1. InGaZnO4 [P2/m], vacancy of In next to interstitial H, with its cations ordered, on the In site with 6 O neighbours at a mean 2.19 Å, net spin 1 μB at charge +1 and 0 μB at charge 0: r2SCAN + one-dimensional multiphonon theory with HSE06 coupling (remark: one charge is never the lowest (negative U); the spin is unsure; from an extrapolated curve; such values missed their lab check badly, and real capture can be far faster) direct multiphonon capture cross-section at 300 K (hole capture at charge 0) 5.5e-16 cm²
2. ordered Hf$_{0.5}$Zr$_{0.5}$O$_{2}$ [Pc], oxygen divacancy, on the O site with 2 Hf + 1 Zr neighbours at a mean 2.11 Å and the O site with 2 Hf + 2 Zr neighbours at a mean 2.19 Å, net spin 1 μB at charge -1 and 0 μB at charge -2, metastable configuration at charge -1: DFT-r2SCAN (remark: one charge is never the lowest (negative U); this method missed its lab check) transition level above valence band (-1/-2) 4.05 eV, transition level below conduction band (-1/-2) 0.41 eV
3. zircon-type HfO$_{4}$Si, pair made of a substitutional La impurity at the Hf site and a substitutional F impurity at the O site, most stable configuration of each charge state: DFT-r2SCAN (remark: not checked against measurements) relaxation volume (charge 0) 17.5 Å³, slope of the formation energy with tensile biaxial strain in the (001) plane (charge 0) -326 meV/%, slope of the formation energy with tensile strain under uniaxial stress along [100] (charge 0, minimum over orientations) -168 meV/%, slope of the formation energy with tensile strain under uniaxial stress along [100] (charge 0, maximum over orientations) -142 meV/%
4. amorphous indium gallium oxide with an atomic In:Ga ratio of 2:1, In atom (bonded to 5 O and 1 H; to 5 O without the defect; 1.88 Å from the defect) at interstitial H (charge -1; as H on metal; nearest metals Ga at 1.8 Å, In at 1.9 Å, Ga at 2.5 Å, Ga at 2.9 Å and Ga at 3.1 Å): LAK on r2SCAN geometries (remark: such values missed their lab check, which had only other elements; a learned potential made the glass; usually not the lowest form at this charge) quadrupole coupling C_Q of ¹¹⁵In 287 MHz
5. initially bare W(100), after adsorbing 30.0 F per nm², reaction HF(g) → F(surface) + 1/2 H2(g), 0.80 nm² cell: r2SCAN+rVV10 (remark: this method missed its lab check; a rebuilt layer, which a real surface needn't reach; r2SCAN+rVV10's magnetism here may be an artefact) mean reaction energy (from zero up to this coverage) -1.02 eV
6. reaction 1/2 [Cu(Me-amd)]2(g) + 5/2 H2O2(g) → Cu(s) + CH3NC(CH3)NCO(g) + 4 H2O(g), Me-amd: N,N'-dimethylacetamidinate: ωB97M-V with measured sublimation enthalpies (remark: this method missed its lab check) reaction enthalpy at 298 K -7.70 eV
7. AlN, pair made of a substitutional Ti impurity at the Al site and a substitutional S impurity at the N site, most stable configuration of each charge state: DFT-r2SCAN (remark: the pair may not be bound; not checked against measurements) transition level above valence band (+2/+1) 2.21 eV, pressure coefficient of the transition level's height above the valence band (+2/+1) 6 meV/GPa, pressure coefficient of the transition level's depth below the conduction band (+2/+1) 36 meV/GPa
8. solid C8H18Br4Si2 (SMILES CC(C)(C)[Si](Br)(Br)[Si](Br)(Br)C(C)(C)C), molecular solid, space group: P-1, formula units per primitive cell: 1: rev-vdW-DF2 (remark: this method missed its lab check on differences between like compounds) change in zero-point energy on sublimation -0.8 kJ/mol
9. pristine Co(0001), band of the C-C stretch of CH bonded to two C (mixed with the bend of CH bonded to two C and Co; the highest in wavenumber of 4 such; 2 modes per cell) at the reacting site after the step aniline → NHPh* + H* (aniline dissociates at a bond to H), cell covering 0.8 square nanometres: r2SCAN+rVV10 (remark: the product may have lower forms) mean length of the stretching bonds 1.435 Å, Cartesian force constant between the bond's two atoms (along the bond) 25.5 eV/Å², share of the named motion in the band 38 %
10. added La atom in a-Si$_{4}$O$_{5}$N$_{2}$, net charge +1, mean of the cells: PBEsol on r2SCAN geometries (remark: not checked against measurements; a learned potential made the glass; a lower path may be missing) barrier to migrate 10 Å from its lowest site 3.86 eV
11. hydroxylated bixbyite Y2O3(111), with 3.1 bridging OH per nm², reaction O-H* + AlMe3 → O-AlMe2* + CH4 (first ligand exchange), 1.94 nm² cell: ωB97M-V//r2SCAN+rVV10 (remark: r2SCAN+rVV10 missed its lab check on barriers; a lower path may exist) activation barrier (from the adsorbed state) 1.61 eV, transition-state energy (relative to the separated reactants) -1.18 eV, reverse barrier (from the adsorbed products) 0.96 eV
12. amorphous In-Zn oxide (In:Zn = 1:5), Zn atom (bonded to 4 O; 3.25 Å from the defect) at an O vacancy with one H 2.6 Å away (charge +1; as H on metal; the missing O was bonded to 1 In and 3 Zn; the metals nearest to the vacant site are Zn at 2.4 Å, Zn at 2.6 Å, Zn at 2.7 Å, In at 2.9 Å and Zn at 3.1 Å): DFT-r2SCAN (remark: not checked against measurements; a learned potential made the glass; includes a lasting rearrangement of the glass; without the cell's charged background, about 0.2 eV higher per unit of positive charge; with the core hole its sign may differ) initial-state Zn 1s binding-energy shift (relative to its element's mean in the defect-free film) 0.32 eV, initial-state Zn 1s binding-energy shift (relative to the same atom without the defect) 0.21 eV
13. MoP [P-6m2], Os migration by the interstitial mechanism: DFT-r2SCAN Bader charge of Os (in the lowest state) -0.85 e, magnetic moment of Os (in the lowest state) 0 μB, relaxation volume (in the lowest state) 23.5 Å³, shortest Os-P distance (in the lowest state) 2.15 Å, shortest Os-Mo distance (in the lowest state) 2.62 Å
14. Si, pair made of a native Si interstitial and a substitutional As atom, net spin moment: 1 μB for charge 0, 0 μB for charge -1: DFT-HSE06 (remark: it has rearranged away from the named sites; such energies were too low in their lab check) vertical emission energy if radiative (electron capture at charge 0) 0.23 eV, vertical photoionization energy (electron release from charge -1) 0.49 eV, vertical emission energy if radiative (hole capture at charge -1) 0.65 eV, vertical photoionization energy (hole release from charge 0) 0.91 eV
15. Co(iPr-amd)2 adsorbed on Co/Si-terminated CoSi(100) precovered with 10.2 H per nm², 1.56 nm² cell, iPr-amd: N,N'-diisopropylacetamidinate: rev-vdW-DF2 (remark: close to its periodic image, so may depend on the cell's size) longest Co-N bond length within the adsorbate 2.11 Å
16. reaction Ru(chd)(CO)3* → Ru(CO)3* + chd* on Al-terminated RuAl(100) precovered with 22.3 Ru per nm², 1.61 nm² cell, chd: 1,3-cyclohexadiene: harmonic transition-state theory on rev-vdW-DF2 (remark: this method missed its lab check on clean surfaces' barriers; the barrier may be too high, as the path starts above the reactants' lowest state; the program warned about an electronic state; the search may have missed a lower arrangement of the layer; may be too fast, as any rise to the separated fragments isn't counted) log10 of the reaction probability per collision from the gas (300 °C) 0.0
17. hydroxylated (001) surface of monoclinic HfO$_{2}$ with 7.6 bridging OH groups per nm², C atom (in C2H6HfN; bonded to 3 H and N; one of 2 alike) of the adsorbed product of the step O-H* + (O)2Hf(NMe2)2* → (O)3Hf(NMe2)* + HNMe2 (earlier: Hf(NMe2)4 binds at O-H and loses NMe2 as HNMe2, then the grafted group loses NMe2 as HNMe2 to another O-H), adsorbed at an areal density of 0.95/nm²: HSE06 ΔSCF on r2SCAN+rVV10 geometries (remark: not checked against measurements; the product may have lower forms) core-level C 1s binding-energy shift (relative to C bonded to 3 H and N in gaseous Hf(NMe2)4, a mean over 8 such atoms) -0.71 eV
18. zinc-blende SZn, pair made of a substitutional Na impurity at the Zn site and a substitutional Cl impurity at the S site, most stable configuration of each charge state: DD-r2SCAN (remark: not checked against measurements) relaxation volume (charge 0) 15.1 Å³, slope of the formation energy with tensile biaxial strain in the (001) plane (charge 0) -60 meV/%, slope of the formation energy with tensile strain under uniaxial stress along [110] (charge 0, minimum over orientations) -31 meV/%, slope of the formation energy with tensile strain under uniaxial stress along [110] (charge 0, maximum over orientations) -31 meV/%
19. fluorinated rutile TiO2(110), with 5.2 terminal F and 5.2 bridging F per nm², band of the Ti-F stretch of F bonded to Ti (one mode per cell), cell covering 1.1 square nanometres: r2SCAN+rVV10 (remark: not checked against measurements; one of several forms of this termination) infrared intensity (per cell, field normal to the surface) 390 km/mol
20. F⁻-induced Si–N bond scission in Si(OH)$_{3}$-NHSi(NH$_{2}$)$_{3}$ (a cluster representing silicon nitride) in water, 3 extra explicit H2O, [etchant] = 1 M, associative pathway: PBE0-D3(BJ)/SMD//B3LYP-D4 (remark: this method missed its lab check; the change with temperature is unreliable; ωB97M-V's Si-N barriers are far below those from measured etch rates) log10 of the Eyring rate per bond in s⁻¹ (80 °C, 1 mol/L of etchant) 0.7
21. substitutional Ag at a lattice site 3.4 Å below the ferromagnetic Ni(100) surface: r2SCAN+rVV10 on rescaled rev-vdW-DF2 geometries (remark: the same calculation in rev-vdW-DF2 missed its lab check on pure metals) substitution energy (Ag taken from solid Ag, Ni returned to ferromagnetic solid Ni) 1.25 eV, segregation energy (from the like site 5.2 Å deep, negative if this site is favored) -0.03 eV
22. amorphous In-Ga-Zn-O (In:Ga:Zn = 2:1:1), Zn atom (bonded to 6 O; 3.53 Å from the defect) at interstitial H (charge -1; as a hydroxyl; nearest metals Ga at 2.2 Å, Zn at 2.3 Å, In at 2.4 Å, In at 3.0 Å and In at 3.0 Å): HSE06 on r2SCAN geometries (remark: such values missed their lab check; a learned potential made the glass; it may ionize in a larger cell; metals trap two of the electrons, and in HSE06 such forms are almost never as stable as charge +1) quadrupole coupling C_Q of ⁶⁷Zn 10.3 MHz
23. OH-terminated α-cristobalite SiO$_{2}$(101) with 4.9 single Si-OH groups per nm², band of the bend of OH bonded to Si and Ta (mixed with the Si-O stretch of OH bonded to Si and Ta; motion of the slab's own bonds; one mode per cell) at the reacting site before the step Ta-O-H* + HfCl4 → Ta-O-HfCl3* + HCl (earlier: TaCl5 binds at O-H and loses Cl as HCl, then H2O replaces the grafted group's Cl with OH, releasing HCl (four times)), cell covering 1.6 square nanometres: rev-vdW-DF2 (remark: such values missed their lab check in r2SCAN+rVV10) harmonic wavenumber 901 cm-1
24. OH/H-terminated Si$_{0.5}$Ge$_{0.5}$(100) (OH on Si and H on Ge of each dimer, alternating sides along the row), Ti atom (in Cl3Ti; bonded to 3 Cl, and to O of the surface) of the adsorbed product of the step O-H* + TiCl4 → O-TiCl3* + HCl, adsorbed at an areal density of 0.82/nm²: HSE06 ΔSCF on r2SCAN+rVV10 geometries (remark: not checked against measurements; one random arrangement of the alloy; the product may have lower forms; less sure, as electrons probably drifted into a level that the hole pulls down; less sure for a transition metal in a compound) core-level Ti 2p3/2 binding-energy shift (relative to Ti bonded to 4 Cl in gaseous TiCl4) -3.50 eV
25. clean iridium (111) surface, ordered monolayer of the carboxylic acid C8H8O2 (R-COOH → RCOO* + ½ H2, R = benzyl), grafting density 5.24 molecules/nm², 2 per simulation cell: r2SCAN+rVV10 on rev-vdW-DF2 geometries (remark: not checked against measurements; a thicker slab probably binds a little more strongly) reaction energy per molecule (from the uncoated surface and the gas, negative if favourable) -1.22 eV
26. alpha-GeSe, substitutional Pd impurity at the Ge site: r2SCAN+rVV10 distance from the Pd atom to its nearest neighbour, Ge (charge 0) 2.48 Å, displacement of the Pd atom from the lattice site (charge 0) 1.44 Å, distance from the Pd atom to its nearest neighbour, Ge (charge -1) 2.45 Å, displacement of the Pd atom from the lattice site (charge -1) 1.47 Å, distance from the Pd atom to its nearest neighbour, Ge (charge -2) 2.48 Å, displacement of the Pd atom from the lattice site (charge -2) 1.17 Å
27. β-Ga$_{2}$O$_{3}$ [C2/m], substitutional W impurity at the Ga site, charge +1, spin 1, on the Ga site with 6 O at a mean 2.00 Å, about C1 symmetry, nucleus: Ga with 6 O at 1.91 to 2.13 Å, 3.13 Å from the atom with the most spin: r2SCAN on HSE06 geometries (remark: the isotropic part lacks core polarization; in a test radical the isotropic part was over 25% off the all-electron value) isotropic ⁶⁹Ga hyperfine coupling a 123 MHz, axial ⁶⁹Ga hyperfine coupling b (A∥ = a + 2b) 1.46 MHz
28. A-La$_{2}$O$_{3}$, substitutional Bi impurity at the La site, net spin moment: 1 μB for charge +1, 0 μB for charge 0: DFT-HSE06 (remark: one charge is never the lowest (negative U); the host also self-traps holes; such energies were too low in their lab check) vertical emission energy if radiative (hole capture at charge 0) 0.07 eV, vertical photoionization energy (hole release from charge +1) 1.79 eV
29. amorphous Ga-Zn oxide (Ga:Zn = 1:1), O atom (neighbours Ga at 1.80 Å (which has 4 O), Zn at 1.95 Å (4 O), Zn at 1.98 Å (4 O); 3.4 Å from the defect) at an O vacancy (charge 0; the missing O was bonded to 2 Ga and 1 Zn; nearest metals Ga at 1.5 Å, Ga at 1.7 Å, Zn at 2.5 Å, Ga at 3.5 Å and Ga at 3.8 Å), 1 eV broadening, energy scale calibrated to ZnO's measured peak: r2SCAN with a full core hole (remark: not checked against measurements; a learned potential made the glass) peak cross-section of the O K-edge absorption (1st of 4 peaks) 1.00 Mb, peak cross-section of the O K-edge absorption (2nd of 4 peaks) 0.76 Mb, peak cross-section of the O K-edge absorption (3rd of 4 peaks) 0.76 Mb, peak cross-section of the O K-edge absorption (4th of 4 peaks) 0.49 Mb
30. polar orthorhombic (Pca21) Hf$_{0.5}$Zr$_{0.5}$O$_{2}$ with N on 3.12% of the anion sites and compensating vacancies on 1.56% of the O sites, polar-phase (001) in-plane lattice, ε$_{∥}$ = 0%, this phase in its lowest-energy epitaxial orientation, single quasirandom Hf$_{16}$Zr$_{16}$O$_{61}$N$_{2}$ supercell: r2SCAN+rVV10 (remark: not checked against measurements) energy relative to the polar Pca21 film 0.0 meV per formula unit
31. Si2N2O [Cmc21], Al on Si's site next to Al on Si's site, in its lowest form at each charge: DFT-HSE06 (remark: not checked against measurements) relaxation volume (charge +1, Fermi level at the valence band top) 11.2 Å³, relaxation volume (charge +1, Fermi level at the conduction band bottom) 20.5 Å³
32. amorphous indium gallium oxide with an atomic In:Ga ratio of 3:1, O atom (bonded to 3 In; 3.39 Å from the defect) at interstitial H (charge -1; as a hydroxyl; nearest metals In at 2.6 Å, In at 2.6 Å, In at 2.9 Å, In at 3.2 Å and In at 3.5 Å): DFT-r2SCAN (remark: not checked against measurements; a learned potential made the glass; metals trap two of the electrons, and in HSE06 such forms are almost never as stable as charge +1; without the cell's charged background, about 0.2 eV higher per unit of positive charge; with the core hole its sign may differ) initial-state O 1s binding-energy shift (relative to its element's mean in the defect-free film) -0.28 eV, initial-state O 1s binding-energy shift (relative to the same atom without the defect) 0.18 eV